First-principles data

CdHgBi2As2 in Pm | PET-OMat-S (machine-learned potential) | lowest optical-branch frequency at the BZ center (negative for an imaginary mode) 40.02 cm^-1
ScBiS2 in C2/c | MACE-MPA-0 (machine-learned potential) | lowest optical-branch frequency at the BZ center (negative for an imaginary mode) 29.85 cm^-1
Ta2W2Nb in I4mm | HSE06 hybrid DFT | lowest optical-branch frequency at the BZ center (negative for an imaginary mode) 63.72 cm^-1
Zn2SiO4 in P-3m1 | PET-OMAD-S (machine-learned potential) | lowest optical-branch frequency at the BZ center (negative for an imaginary mode) 25.33 cm^-1 | Tr(κ_L)/3 at 300 K 2.078 W/m-K | lattice thermal conductivity perpendicular to the c axis at 300 K 1.698 W/m-K | κ_L along the c axis at 300 K 2.836 W/m-K | directionally averaged lattice thermal conductivity at 300 K without isotope scattering 2.093 W/m-K
Sr2Ir3Au in R-3m | PET-OMat-S (machine-learned potential) | lowest optical-branch frequency at the BZ center (negative for an imaginary mode) 34.77 cm^-1
Li2MgCdBiSb in Pmm2, strained +5.4% in shear between [001] and [100] | HSE06 hybrid DFT | lowest optical-branch frequency at the BZ center (negative for an imaginary mode) 49.72 cm^-1
LiAlSe2 in P-3m1 | PET-OMAD-S (machine-learned potential) | lowest optical-branch frequency at the BZ center (negative for an imaginary mode) 128.8 cm^-1
Cd5ZnSSe5 in R3, (0001) in-plane biaxial strain of -1% | HSE06 hybrid DFT | lowest optical-branch frequency at the BZ center (negative for an imaginary mode) 38.91 cm^-1
hcp Cd, uniaxial strain ∥ [11-20]: -0.75% | r2SCAN meta-GGA | lowest optical-branch frequency at the BZ center (negative for an imaginary mode) 34.37 cm^-1
HfCuSi2 in P4/nmm | PET-OMat-S (machine-learned potential) | lowest optical-branch frequency at the BZ center (negative for an imaginary mode) 98.03 cm^-1
Be2ZnCdSe4 in I-4 | PET-OMat-S (machine-learned potential) | lowest optical-branch frequency at the BZ center (negative for an imaginary mode) 70.00 cm^-1
RhPdZnAl in P4mm, uniaxial strain ∥ [110]: +3% | HSE06 hybrid DFT | lowest optical-branch frequency at the BZ center (negative for an imaginary mode) 109.5 cm^-1
Ba2Al6BiSb in Amm2 | r2SCAN meta-GGA | lowest optical-branch frequency at the BZ center (negative for an imaginary mode) 34.81 cm^-1
Fr3CsBr4I4 in Amm2 | r2SCAN meta-GGA | lowest optical-branch frequency at the BZ center (negative for an imaginary mode) 11.87 cm^-1
Ga4CO4 in I-4 | HISS | lowest optical-branch frequency at the BZ center (negative for an imaginary mode) 168.3 cm^-1
Mg3AlGaSe6 in R3m, +3% axial strain along [1-100] at fixed cross-section | rVV10 | lowest optical-branch frequency at the BZ center (negative for an imaginary mode) 20.34 cm^-1
CaAl2GaSi in I4mm, lattice parameters set to BaAl2GaSi values | r2SCAN meta-GGA | lowest optical-branch frequency at the BZ center (negative for an imaginary mode) 90.49 cm^-1
WPdPt in Cmcm, +3.6% biaxial strain in the (100) plane, other dimensions held | PET-MAD-S 1.6 (machine-learned potential) | lowest optical-branch frequency at the BZ center (negative for an imaginary mode) 61.74 cm^-1
ordered Al0.4Sc0.6N in C2/m | DFT (PBEsol) | lowest optical-branch frequency at the BZ center (negative for an imaginary mode) 191.3 cm^-1 | mean clamped-ion dielectric constant 8.887 | long-wavelength index of refraction (isotropic average) 2.981
Cu2ZnIn2Se5 in Cm | MACE-MPA-0 (machine-learned potential) | lowest optical-branch frequency at the BZ center (negative for an imaginary mode) 37.49 cm^-1
SeOF2 in P1 | DFT-LDA | lowest optical-branch frequency at the BZ center (negative for an imaginary mode) 127.1 cm^-1
hexagonal WC in P-6m2, ε_biax = +3% in the (11-20) plane, all other strains zero | DFT (PBEsol) | lowest optical-branch frequency at the BZ center (negative for an imaginary mode) 492.9 cm^-1
TiNb5W2Al4 in I4mm | r2SCAN meta-GGA | lowest optical-branch frequency at the BZ center (negative for an imaginary mode) 44.60 cm^-1
Na2Ag2Al in Immm | DFT (PBEsol) | lowest optical-branch frequency at the BZ center (negative for an imaginary mode) 65.34 cm^-1
CdHg4Se4Te in Imm2 | DFT (PBEsol) | lowest optical-branch frequency at the BZ center (negative for an imaginary mode) 18.34 cm^-1
CaSbAsO6 in P312 | PET-OMAD-S+D3(BJ) (machine-learned potential) | lowest optical-branch frequency at the BZ center (negative for an imaginary mode) 150.8 cm^-1 | Tr(κ_L)/3 at 300 K 10.81 W/m-K | lattice thermal conductivity perpendicular to the c axis at 300 K 13.38 W/m-K | κ_L along the c axis at 300 K 5.675 W/m-K | directionally averaged lattice thermal conductivity at 300 K without isotope scattering 10.90 W/m-K
CdGa2O4 in P-42m | GFN1-xTB (tight binding) | lowest optical-branch frequency at the BZ center (negative for an imaginary mode) 55.98 cm^-1
YSI in Pmmn | PET-OMAD-S+D3(BJ) (machine-learned potential) (remark: doubtful: it relaxed to a cell whose proportions differ from the given one's by over 8%) | lowest optical-branch frequency at the BZ center (negative for an imaginary mode) 34.53 cm^-1
GaIn2As2Sb in I-4m2 | DFT-LDA | lowest optical-branch frequency at the BZ center (negative for an imaginary mode) 40.44 cm^-1
CdZn2SeTe2 in P3m1 | PET-OMat-S+D3(BJ) (machine-learned potential) | lowest optical-branch frequency at the BZ center (negative for an imaginary mode) 28.02 cm^-1
Mg5GaSn in P4/mmm | HSE06 hybrid DFT | lowest optical-branch frequency at the BZ center (negative for an imaginary mode) 79.69 cm^-1
Ta2Si in I4/mcm, (001) in-plane biaxial strain of +3% | PET-OMAD-S (machine-learned potential) | lowest optical-branch frequency at the BZ center (negative for an imaginary mode) 95.25 cm^-1